Calculated properties

wurtzite aluminum nitride (No. 186), Mn_Al center, charge +1, spin 3/2, about Cs symmetry, nucleus: Al with 4 N at 1.87 to 1.94 Å, 3.11 Å from the atom with the most spin, mean of 2 alike by DD-PBE0 on HSE06 geometries → aluminum-27 nuclear quadrupole coupling eQV_zz/h 4.58 MHz, net unpaired spin inside the atomic Voronoi polyhedron 0.007 electrons